DFT results

Formula	Space group	System	Method	Result
As2 Bi1 Sc3	P-3m1	-	PBEsol	formation energy -1.2 eV/atom
CuNiSb	F-43m	-	HSE06	lowest optical phonon at the zone centre (negative if imaginary) 141.1 cm⁻¹
Al1 As3 B1 Ga1	P3m1	(0001) plane strained biaxially by -1.5%	PBEsol on HSE06 bands + spin-orbit coupling	electron mobility at 300 K (mean over directions) 1385 cm²/(V s); electron mobility at 300 K (in the strained plane, on average) 1859 cm²/(V s); electron mobility at 300 K (normal to the strained plane) 436.6 cm²/(V s); hole mobility at 300 K (mean over directions) 937.0 cm²/(V s); hole mobility at 300 K (in the strained plane, on average) 1250 cm²/(V s); hole mobility at 300 K (normal to the strained plane) 311.6 cm²/(V s)
NbNiAs	P-62m	-	PBEsol	phonon-limited resistivity at 300 K 54 μΩ cm
Sn2PbSi	P-6m2	-	HSE06	volume 32 Å³/atom
intermetallic Sc6Co2Ni3Pt	I4mm	-	PBEsol	net magnetic moment 0.1 μB/atom
MgHg2S3 (magnesium mercury sulfide)	Cc	+1.2% [010] uniaxial strain	PBEsol	energy relative to the unstrained cell 0.509 meV/atom; uniaxial stress, positive in tension 0.561 GPa
ordered CsMgP0.5As0.5	P4mm	-	PET-MAD-S 1.6 (machine-learned potential)	shear modulus (Hill average) 18.67 GPa; Young's modulus (Hill average) 43.69 GPa; elastic constant C11 62.36 GPa; elastic constant C12 6.37 GPa; elastic constant C13 12.58 GPa; elastic constant C33 25.00 GPa